{"compound": "Pb2CdBeSe4", "space_group": "P3m1", "method": "DFT-HSE06", "formation enthalpy [eV/atom]": -0.50}